Computed values

the product complex for the gas-phase ligand-exchange reaction WH2(O)F2 + AlH3 → WH3(O)F + AlH2F (calculated as a singlet) was studied in ωB97X-V, where its r_W–F (bond cleaved in the reaction) equals 3.89 Å, its W-F Mayer bond order (bond broken by the reaction) equals 0.00, its r_Al–H (bond cleaved in the reaction) equals 3.66 Å, its Al-H Mayer bond order (bond broken by the reaction) equals 0.00, its r(W–H) for the bond made in the reaction equals 1.69 Å and its Mayer bond index of the W-H bond that the reaction creates equals 0.93.

Within r²SCAN ΔSCF on HSE06 geometries, a Si atom (bonded to 2 O at 1.61 to 1.62 Å and 2 Si at 2.31 to 2.35 Å; bonded to the added O; 0.9 Å into the Si from the interface) at interstitial O (charge 0; 0.3 Å into the Si from the interface) in a stack of SiO2 on Si(110) (remark: atoms' shifts narrowly missed their lab check; one small model of the interface; the frozen core made Si's shifts 12% too large in test molecules) is found to have a defect-induced shift in the Si 2p binding energy of the same atom of 0.60 eV.

Within harmonic transition-state theory on RPBE//rev-vdW-DF2, the reaction Ru(EtCp)(dmpd)* → Ru(CH3C(CH)CHC(CH2)CH3)(EtCp)* + H* on Ru(10-15) precovered with 1.2 dmpd per nm² (1.69 nm² cell, dmpd: 2,4-dimethylpentadienyl) (remark: may be too fast, as any rise to the separated fragments isn't counted; the reactant is unbound in this method, so this means little) is found to have a log10 of the rate constant of the forward reaction in s⁻¹ at 200 °C of 12.5, a log10 of the rate constant of the forward reaction in s⁻¹ at 300 °C of 12.7 and a log10 of the rate constant of the forward reaction in s⁻¹ at 400 °C of 12.9.

Within a collision-limit estimate on ωB97M(2)//PBE0-D3(BJ), the gas-phase reaction Cr(CO)5(CNMe) → Cr(CO)5 + CNMe (CNMe: methyl isocyanide) (remark: not checked against measurements) is found to have a log10(k∞,max/s⁻¹) at 200 °C of -5.0, a log10(k∞,max/s⁻¹) at 300 °C of -0.9 and a log10(k∞,max/s⁻¹) at 400 °C of 1.9.

a freestanding (010)-oriented ZrO2 thin film 2 cation layers thick, cut from the ferroelectric orthorhombic Pca2_1 phase (P ∥ c, 2 × (O → 2 F) per face, 27 Å² cell) was studied in one-shot HSE06 on r²SCAN+rVV10 orbitals and geometries (remark: not checked against measurements; it may have no barrier to the lower form; only metastable), where its E_surf (mean of both faces, relative to the crystal and free HF and H2O at 0 K) equals -0.9 J m-2 and its relative energy ΔE with the bulk m-phase (P21/c) and isolated HF and H2O at 0 K as reference states equals -703.0 meV per cation.

Within r²SCAN on HSE06 geometries, the point defect Ga(P) in zinc-blende gallium phosphide (charge -1, spin 1/2, about Cs symmetry, nucleus: Ga with 4 P at 2.36 Å, 6.01 Å from the atom with the most spin, mean of 2 alike) (remark: the isotropic part lacks core polarization; in a test radical the isotropic part was over 25% off the all-electron value) is found to have an isotropic hyperfine parameter a(⁶⁹Ga) of 48.0 MHz and a Ga-69 dipolar hyperfine constant A_dip (A∥ = A_iso + 2A_dip) of 5.83 MHz.

Al(CH3CH(CH2)CH3)3 adsorbed on Al-terminated RuAl(100) precovered with 1.9 acac per nm² (1.61 nm² cell, acac: acetylacetonate) was studied in r²SCAN+rVV10//rev-vdW-DF2 (remark: the same calculation in rev-vdW-DF2 missed its lab check on clean surfaces; it binds differently on the clean surface), where its change in adsorption energy relative to the clean surface (positive = weaker binding) equals 0.08 eV.

the third intermediate in the aqueous cleavage of the Si-H bond of SiH(NH2)2-H (a cluster model of hydrogen-rich nitride or polysilazane) by F⁻ (3 further explicit waters, etchant at 1 mol/L, associative path; at this point: with the bond broken and a new group on the center) was studied in B3LYP-D4/C-PCM, where its interatomic distance r(Si-H) for the bond to the departing group equals 3.710 Å.

A surface Ge atom (bonded to 3 Ge, and to Si of the adsorbate; 0.4 Å below the adsorbate-free surface's top heavy atom) beside the adsorbed product of the step SiH2(NEt2)2 → SiH2(NEt2)* + NEt2* on adsorbate-free Ge(100) with buckled Ge-Ge dimers in a p(2×2) arrangement (0.78 nm⁻² coverage) was studied in r²SCAN ΔSCF on r²SCAN+rVV10 geometries (remark: its lab check passed, but had no case like this; a 3p hole stands in for the 3d one; the product may have lower forms), where its Ge 3d5/2 BE (vs. E_vac of the adsorbate-free surface, one-point calibration to experiment) equals 33.52 eV, its Ge 3d5/2 chemical shift referenced to the substrate's own Ge 3d5/2 line equals -0.28 eV, its Ge 3d5/2 CLS in the initial-state approximation, relative to the substrate peak equals -0.36 eV and its final-state contribution to the Ge 3d5/2 core-level shift relative to the substrate peak equals 0.08 eV.

Within harmonic transition-state theory on RPBE//rev-vdW-DF2, the reaction Al(CH3)3* → Al(CH3)2* + CH3* on Al-terminated γ-TiAl(110) precovered with 17.5 F per nm² (cell cross-section 1.37 nm^2) (remark: the surface itself rearranges; the layer rearranges into a lower form than its reference; the layer has a lower arrangement that the search missed; the barrier may be too high, as the path starts above the reactants' lowest state; the search may have missed a lower arrangement of the layer; may include a further rebuilding of the surface) is found to have a log10 of the reverse reaction rate per site in s⁻¹ at unit coverages and 300 °C of -7.2.

Within DFT-PBEsol, one Cu adatom at the triangular-microfaceted B step of the Zn(0001) surface (remark: the same calculation in r2SCAN+rVV10 missed its lab check on metal adatoms) is found to have an adatom adsorption energy at the lower step edge, referenced to the isolated atom (negative if bound) of -3.532 eV.

Within transition-state theory on RPBE//r²SCAN+rVV10, the ligand transfer F* + SiH2Cl2 → Cl* + SiH2FCl, which hands Cl to a top Zn atom (originally bonded to 4 F and 1 O) on fluorinated ZnO(10-10) in the wurtzite structure, 11.9×10¹⁴ F/cm² (1.34 nm^2 surface supercell) (remark: r2SCAN+rVV10 missed its lab check on barriers; the surface is metastable, as it has a lower form) is found to have a log10 of the rate per empty site in s⁻¹ for gas-phase reactant at 1 Torr crossing the barrier at 150 °C of -12.1, a log10 of the rate per empty site in s⁻¹ for gas-phase reactant at 1 Torr crossing the barrier at 250 °C of -9.6 and a log10 of the rate per empty site in s⁻¹ for gas-phase reactant at 1 Torr crossing the barrier at 350 °C of -7.9.